Compound & Functional & Distance from Ge to the nearest Ta [Å] \\
\hline
Ge in place of one Ta atom 3.3 Å below the N-terminated ε-TaN(10-11) surface & rev-vdW-DF2 & 2.81 \\